Calculated properties

formula	symmetry	case	method	result
InGa3PBiSb2	Cm, no. 8	-	PBE	density of states within about 0.4 eV of the Fermi energy 0.089 states/eV per atom; energy relative to the composition-weighted average of InGa3PSb3 and InGa3PBi3 in their R3m forms 4.662 meV per atom
R8 Ge	R-3	(10-10) surface, 3.6 Å film, hydrogen-capped	PBEsol	film thickness t between the outermost non-hydrogen atom centers 4.303 Å; minimum pair distance r_min (H atoms omitted) 2.408 Å
wolframite-type indium orthoniobate (001) surface	-	7.7 Å thick film	HSE03	calculated smallest valence-to-conduction band gap at the same k-point 3.875 eV
ZrSSe	P3m1, no. 156	atomically thin sheet, 3-layer stack	HSE06@PBE	electron affinity 4.81 eV